compound, symmetry, system, method, result
tungsten dioxide, "P21/c, monoclinic", -, DFT-PBE, average DOS within approximately ±0.4 eV of the Fermi level 0.203 states/eV per atom
Ni3Fe3Se8, "C2/m, monoclinic", -1.5% biaxial strain in the (001) plane, DFT (LDA), average DOS within approximately ±0.4 eV of the Fermi level 0.817 states/eV per atom; spin polarisation of the electronic states near the Fermi level -9.77 %; maximum site-projected spin moment 0.622 μ_B; total energy per atom referenced to zero strain 4.730 meV atom⁻¹; mean biaxial stress (tension positive) -3.416 GPa
Mn2MgS4, "Fd-3m, cubic", -4.5% uniaxial strain along [110], DFT (LDA), average DOS within approximately ±0.4 eV of the Fermi level 0.653 states/eV per atom; spin polarisation of the electronic states near the Fermi level -86.77 %; maximum site-projected spin moment 1.947 μ_B; total energy per atom referenced to zero strain 8.849 meV atom⁻¹; uniaxial stress σ (positive in tension) -3.732 GPa
NiCsAs2Te7, "C2, monoclinic", -, DFT-PBE, average DOS within approximately ±0.4 eV of the Fermi level 0.505 states/eV per atom
Ir8Nb3Ti, "P-4m2, tetragonal", -, DFT (LDA), average DOS within approximately ±0.4 eV of the Fermi level 1.241 states/eV per atom
AuSbPBr, "P3m1, trigonal", at 2 GPa, DFT-PBE, average DOS within approximately ±0.4 eV of the Fermi level 0.423 states/eV per atom
PtRh2Ni3Al6, Pmm2, +3% biaxial strain in the (100) plane, DFT-PBE, average DOS within approximately ±0.4 eV of the Fermi level 0.411 states/eV per atom
Ni5Pt3Si4, "P3m1, trigonal", -, rSCAN, average DOS within approximately ±0.4 eV of the Fermi level 0.391 states/eV per atom